Computed values

Experiment gives unstrained WO3 (P21/c) a smallest direct gap of 3.5 eV (direct optical gap, photoelectrochemical). HSE06@PBE predicts that cubic WO3 ((110) in-plane biaxial strain of -1%) has a theoretical minimum direct energy gap of 3.113 eV.
PBEsol gives a 2D form of Sn3SSe5 (in-plane ε_xx = ε_yy = +2%) a theoretical bandgap of 0.83 eV.
HSE06 predicts that a 2D form of GaTe has a theoretical bandgap of 2.11 eV.
PBEsol gives orthorhombic Ba2ZrTiO6 (space group Pmm2) (remark: doubtful: it includes the strain energy of another functional's geometry) a formation energy per atom of -3.27 eV per atom.
r2SCAN gives rhombohedral InSbSe2Te (space group R3m) an average electron effective mass of 0.21 m₀.
PET-OMAD-S+D3(BJ) (machine-learned potential) predicts that Ba3SnS5 (space group I4/mcm) (+1% biaxial strain in the (001) plane) has an E_strain of 0.950 meV/atom and a mean in-plane stress (negative in compression) of 0.550 GPa.
PBE predicts that Sc5AlN6 (space group C2/m) (-0.5% uniaxial strain along [100]) has an average volume per atom of 11.0 Å3/atom.
rev-vdW-DF2 predicts that trigonal MoSeS (space group P-3m1) (-1.5% axial strain in the [11-20] direction) has an average volume per atom of 19.0 Å3/atom.
LAK gives orthorhombic MnTiO4 (space group Cmmm) ((100) in-plane biaxial strain of +2.4%) a largest single-site spin moment (m_max) of 2.825 μB.
LDA predicts that trigonal PdNi2 (space group P-3m1) has a total magnetic moment per atom of 0.55 μ_B/atom.
PBEsol gives cubic TaMnRhAl (space group F-43m) a formation energy per atom of -0.56 eV per atom.
PET-OMat-S (machine-learned potential) gives orthorhombic HfSi2O6 (space group C222) an average volume per atom of 17.2 Å3/atom.
LDA predicts that orthorhombic Ge3Si5 (space group Amm2) has a theoretical minimum direct energy gap of 0.467 eV.
In the lab, RuSi (phase not stated) shows a formation enthalpy of -15.9 kcal/mol (298 K). TPSS predicts that FeSi-type RuSi has a formation energy per atom of -0.68 eV per atom.
GFN1-xTB (tight binding) predicts that trigonal W4SSe7 (space group P3m1) has a reciprocal of the direction-averaged inverse hole effective mass of 0.883 m₀.
PBE+U predicts that orthorhombic GdYFe2O6 (space group Pmc21) has a formation energy per atom of -2.86 eV per atom.